DFT results

Within DFT-r2SCAN, orthorhombic Ge3O3N2 (Cmc21, #36) is found to have a mass density of 5.81 g/cm3, an energy relative to the most stable decomposition products of 170 meV atom⁻¹ and an E_coh of 4.64 eV per atom. trigonal Ga6ON5 (P3m1, #156) (wavelength: 555, thickness: 200) was studied in DFT-PBEsol, where its lowest principal plasma energy equals 1.08 eV, its second-largest principal plasma energy ħω_p as a fraction of the largest equals 1, its optical reflectivity at a wavelength of 555 nm equals 16 %, its LSPR quality factor −ε′/ε″ (λ = 555 nm) equals 0.00, its L* equals 46 and its redness (a*) equals 10. Within DFT-r2SCAN, monoclinic niobium oxyphosphate (Cc, #9) is found to have a maximum thickness-mode coupling k_t² for longitudinal bulk acoustic waves of 28.6 %, a largest d33 over all crystal orientations of 19.0 pC/N, a highest longitudinal piezoelectric stress constant of 2.81 C m⁻², a largest transverse piezoelectric stress coefficient e31,f of a film clamped in plane of 1.15 C m⁻², a largest g33 over all crystal orientations of 108.1 mV m/N and a (e31,f²/ε)_max of 7.8 GPa. A (-122) slab of triclinic AlGaZnCu2Se5 (P1, #1) was studied in DFT-r2SCAN, where its γ_surf equals 0.49 J m-2. Within strained cells' stresses (r2SCAN), monoclinic Te2S (C2, #5) (temperature: 600, bands: hse06, carriers: holes, doping: 19) is found to have an AMSET input longitudinal modulus of 27 GPa. Within DFT-HSE06, tetragonal Be2Si3CN4 (P-4m2, #115) is found to have an atomic volume of 8.6 Å3/atom. Within DFT-HSE06, AgMg2GaS4 (I-42m) is found to have a computed Eg (direct) of 3.33 eV and a computed band gap including spin-orbit coupling of 3.25 eV. Within DFT-HSE06, tetragonal PZT 50/50 (P4mm, #99) is found to have a magnetic moment of 0.00 μB/atom. Within DFT-r2SCAN, titanium silicon carbide MAX phase is found to have a smallest principal value of the phonon-limited resistivity tensor at room temperature of 17.21 μΩ·cm, a ρ_max/ρ_min over crystal directions of 1.34, a Ziman resistivity ρe-ph at T = 77 K (r²SCAN) of 1.69 μΩ·cm, a r2SCAN phonon-limited TCR at room temperature of 0.440 % per K, an electron transport lifetime τtr at room temperature (Drude model, r2SCAN) of 14.2 fs and an intraband plasma energy at the r2SCAN level of 4.28 eV. Within Boltzmann transport at a constant relaxation time (r2SCAN's bands fitted to HSE06's, with spin-orbit coupling), pyrite-type platinum pernitride (temperature: 600, bands: hse06, doping: 21) is found to have a thermoelectric power for 10²¹ electrons/cm³ at 600 K assuming a constant relaxation time of -247 uV/K, a conductivity mass for n-type doping of 10²¹ cm⁻³ at 600 K of 0.94 m0, a Nv*K* (n-type, n = 10²¹ cm⁻³, T = 600 K) of 21.0, a power factor S²σ at optimal electron doping at 600 K for a relaxation time of 10 fs of 183.4 μW/(cm K²), a peak thermoelectric power factor (PF) for electrons along the most favorable axis at 600 K with a constant relaxation time of 10 fs of 183.4 μW/(cm K²) and an n-type PF_best/PF_worst at 600 K and the optimal doping for the best axis of 1.0. orthorhombic CdPrCsS3 (Cmcm, #63) was studied in r2SCAN+rVV10, where its ΔEf equals -1.67 eV per atom. rhombohedral UBi6O12 (R-3, #148) was studied in DFT-HSE06, where its computed Eg (direct) equals 3.33 eV. Within DFT-HSE06, monoclinic Be2TeO5 (C2/c, #15) is found to have a computed VBM–CBM gap of 4.55 eV. Within r2SCAN+rVV10, rhombohedral molybdenum tetraboride (R-3m, #166) is found to have a magnetic moment of 0.00 μB/atom. trigonal AlBeAsTe (P3m1, #156) was studied in DFT-r2SCAN, where its atomic volume equals 22.9 Å3/atom. Within DFT-r2SCAN, Sc2Sn3TeO12 (Cmmm) (temperature: 300) is found to have a maximum directional lattice thermal conductivity at room temperature from the Boltzmann transport equation with r2SCAN of 26.45 W/m·K, an isotope-pure κph at room temperature, averaged over directions (BTE, r2SCAN) of 23.13 W/m·K, a four-phonon (4ph) share of scattering among the phonons responsible for heat transport at room temperature from the Peierls–Boltzmann equation in r2SCAN of 2.9 %, a κ-weighted median phonon MFP (r2SCAN, BTE, 300 K) of 90.3 nm, a phononic thermal conductivity κph parallel to the crystallographic a axis at room temperature from the BTE at the r2SCAN level of 23.29 W/m·K and a b-axis κl at room temperature obtained by solving the BTE with the r²SCAN functional of 17.82 W/m·K. rhombohedral InGeSe (R-3m, #166) was studied in HSE06+D3, where its computed Eg (direct) equals 0.78 eV, its computed band gap including spin-orbit coupling equals 0.76 eV, its mass density equals 5.61 g/cm3 and its energy relative to the most stable decomposition products equals 13 meV atom⁻¹. trigonal CdTm2O2Cl4 (P-3m1, #164) was studied in r2SCAN+D4, where its mass density equals 5.61 g/cm3 and its energy relative to the most stable decomposition products equals 4 meV atom⁻¹. ZrS2 (P-3m1) was studied in HSE06+D3, where its ΔEf equals -1.75 eV per atom. As measured, it has a formation enthalpy of -135.3 kcal/mol, or -1.956 eV/atom (298 K). Within HSE06, on the structure from r2SCAN+U, triclinic Ti5Cr4GeO18 (P1, #1) is found to have a high-frequency relative permittivity of 5.25. Within DFT-HSE06, orthorhombic TaAl2LiN4 (Pmn21, #31) is found to have a computed Eg (direct) of 4.86 eV. Within rev-vdW-DF2, rhombohedral BeMgNH (R-3m, #166) is found to have a magnetic moment of 0.00 μB/atom. trigonal ScAgSe2 (P-3m1, #164) was studied in DFT-HSE06, where its computed Eg (direct) equals 2.26 eV, its mass density equals 5.88 g/cm3 and its energy relative to the most stable decomposition products equals 7 meV atom⁻¹. Experiment gives ScAgSe2 (orthorhombic, AgErSe2 type, P212121) a density of 5.33 g/cm³ (X-ray density). Within r2SCAN+rVV10, orthorhombic PtCuO2 (Pmna, #53) (temperature: 300) is found to have a four-phonon (4ph) share of scattering among the phonons responsible for heat transport at room temperature from the Peierls–Boltzmann equation in r2SCAN of 14.2 % and a κ-weighted median phonon MFP (r2SCAN, BTE, 300 K) of 186.3 nm.